DFT results

Crystal  Space group  Case  Functional  Remark  Result
β-Ga₂O₃  C2/m  boron-on-gallium substitution, 4i site, CN = 4 (O), mean d = 1.85 Å  HSE06  the host's gap may be too narrow  E(+1/0) - E_VBM 0.88 eV; E_CBM - E(+1/0) 3.34 eV
Bi substitutional at the W site of freestanding single-layer 2H-WS₂  -  -  dielectric-dependent range-separated hybrid r2SCAN  such values missed their lab check  E(−1/−2) - E_VBM 2.77 eV; E_CBM - E(−1/−2) 0.16 eV; ε(-1/-2) vs. vacuum -3.66 eV
Si₂N₂O  Cmc2₁  copper-on-silicon substitution, lowest formation energy configuration for each q  DD-r2SCAN  not checked against measurements  E(−2/−3) - E_VBM 6.94 eV; pressure coefficient of the (-2/-3) transition level relative to the valence band maximum 19 meV/GPa; d[E_C − ε(-2/-3)]/dP 44 meV/GPa
interstitially incorporated Cu in amorphous In₂O₃  -  averaged over cells with only the lowest-energy site of each counted  DD-PBE0 on r2SCAN geometries  not checked against measurements; a learned potential made the glass; charge or spin leaves the guest in some cells; an electronic state is unsure  E(+2/+1) - E_VBM 2.34 eV
zinc-blende SiC  -  rhodium-on-silicon substitution  r2SCAN with HSE06 band edges + a polaron self-interaction correction  less sure for a partly filled d or f shell  E(+1/0) - E_VBM 1.52 eV; E_CBM - E(+1/0) 0.71 eV
zinc-blende BP  -  iron-on-boron substitution  r2SCAN with HSE06 band edges  less sure for a partly filled d or f shell; this method missed its lab check  E(+1/0) - E_VBM 0.85 eV; E_CBM - E(+1/0) 1.12 eV; E(0/−1) - E_VBM 1.77 eV; E_CBM - E(0/−1) 0.19 eV
wurtzite GaN  -  nitrogen on the gallium site, overall spin moment 1 μB when the defect charge is +1, 0 μB when it is 0  DD-r2SCAN  -  E(+1/0) - E_VBM 2.08 eV; E_CBM - E(+1/0) 1.61 eV
monoclinic HfO2  P21/c  Se on O's site, in its lowest form at each charge  r²SCAN  not checked against measurements  E(+2/0) - E_VBM 1.48 eV; pressure coefficient of the (+2/0) transition level relative to the valence band maximum -10 meV/GPa; d[E_C − ε(+2/0)]/dP 15 meV/GPa
Se_W in freestanding 1L WSe₂ (2H phase, biaxial strain ε = −2%)  -  -  HSE06  an unsure charge correction; such values missed their lab check  E(−1/−2) - E_VBM 2.34 eV; E_CBM - E(−1/−2) -0.19 eV; ε(-1/-2) vs. vacuum -3.06 eV
substitutional Pt on the Se site in freestanding 1T-PtSe₂ monolayer  -  -  dielectric-dependent range-separated hybrid r2SCAN  such values missed their lab check  E(0/−1) - E_VBM 2.48 eV; E_CBM - E(0/−1) 0.00 eV; ε(0/-1) vs. vacuum -3.97 eV
BN  F4̄3m  phosphorus at an interstitial site  G₀W₀@r2SCAN + r2SCAN relaxation energies  a lower state may be missing; an unsure finite-size correction; the host's gap may be too narrow; the guest may have taken a host atom's site; not converged with the cell's size; not checked against measurements  E(+3/+1) - E_VBM 2.20 eV
C  Fd3̄m  substitutional chlorine impurity  DD-RSH-CAM  -  E(+2/+1) - E_VBM 1.62 eV; E_CBM - E(+2/+1) 3.94 eV; E(+1/0) - E_VBM 2.74 eV; E_CBM - E(+1/0) 2.82 eV; E(0/−1) - E_VBM 4.01 eV; E_CBM - E(0/−1) 1.55 eV